First-principles data

Q: What does DFT-HSE06 give for Mo4 S2 Se1 Te5 (Pm, monoclinic) (remark: doubtful: it includes the strain energy of another functional's geometry)?
A: The energy of mixing ΔE$_{mix}$ (reference states: Mo$_{2}$STe$_{3}$ and Mo$_{2}$SSe$_{3}$, both in space group Pmn21) is 0.754 meV per atom.